* HfF4(100), ligand transfer F* + SnCl4 → Cl* + SnFCl3, which hands Cl to a top Hf atom (originally bonded to 6 F), 1.52 nm² cell: r2SCAN+rVV10 new chlorine–hafnium bond length in the product 2.30 Å